DFT results

[r2SCAN+rVV10] a free-standing (0001) film of 6 cation layers cut from wurtzite (P63mc) ZnO, 2×2 cell, with 3 × (Cl⁻ added on the positive face and H⁺ added on the negative face) per 36 Å² cell (remark: not checked against measurements): mean metal–ligand bond distance ⟨d⟩ in metal layer 1 numbered from the positive polar face = 2.169 Å, mean metal–ligand bond distance ⟨d⟩ in metal layer 2 numbered from the positive polar face = 1.976 Å, mean metal–ligand bond distance ⟨d⟩ in metal layer 3 numbered from the positive polar face = 1.976 Å, mean metal–ligand bond distance ⟨d⟩ in metal layer 4 numbered from the positive polar face = 1.977 Å, mean metal–ligand bond distance ⟨d⟩ in metal layer 5 numbered from the positive polar face = 1.979 Å, mean metal–ligand bond distance ⟨d⟩ in metal layer 6 numbered from the positive polar face = 1.971 Å
[r2SCAN+rVV10] a free-standing (0001) film of 4 cation layers cut from hexagonal (P-3m1) La2O3, indexed on a 3.9 × 3.9 × 6.1 Å cell, 2×2 cell, with 1 × (O replaced by 2 F) on each face per 53 Å² cell (remark: not checked against measurements; it may have no barrier to the lower form; only metastable): mean metal–ligand bond distance ⟨d⟩ in metal layer 1 numbered from the termination with the higher vacuum level = 2.438 Å, mean metal–ligand bond distance ⟨d⟩ in metal layer 2 numbered from the termination with the higher vacuum level = 2.432 Å, mean metal–ligand bond distance ⟨d⟩ in metal layer 3 numbered from the termination with the higher vacuum level = 2.430 Å, mean metal–ligand bond distance ⟨d⟩ in metal layer 4 numbered from the termination with the higher vacuum level = 2.415 Å
[r2SCAN+rVV10] free-standing Hf0.5Zr0.5O2 slab (parent phase: antipolar orthorhombic Pbca, orientation: (201), cation layers: 8), indexed on a 10.0 × 5.2 × 5.1 Å cell, Hf and Zr in alternate planes, with 3 H2O taken up on each face per 75 Å² cell (remark: not checked against measurements; sensitive to the arrangement of H): mean metal–ligand bond distance ⟨d⟩ in metal layer 1 numbered from the termination with the higher vacuum level = 2.084 Å, mean metal–ligand bond distance ⟨d⟩ in metal layer 2 numbered from the termination with the higher vacuum level = 2.142 Å, mean metal–ligand bond distance ⟨d⟩ in metal layer 3 numbered from the termination with the higher vacuum level = 2.140 Å, mean metal–ligand bond distance ⟨d⟩ in metal layer 4 numbered from the termination with the higher vacuum level = 2.141 Å, mean metal–ligand bond distance ⟨d⟩ in metal layer 5 numbered from the termination with the higher vacuum level = 2.141 Å, mean metal–ligand bond distance ⟨d⟩ in metal layer 6 numbered from the termination with the higher vacuum level = 2.141 Å